{"formula": "amorphous HfO2 with 6.7 OH per nm²", "case": "band of the symmetric Hf-O stretch of OH bonded to two Hf (2 modes per cell) at the reacting site after the step O-H* + HfCl4 → O-HfCl3* + HCl, 1.2 nm² cell", "xc": "rev-vdW-DF2", "remark": "such values missed their lab check in r2SCAN+rVV10; one small patch, and a learned potential made the glass; the product may have lower forms; less sure, as it couples to atoms that were held", "ω_harm (intensity-weighted mean) [cm-1]": 445}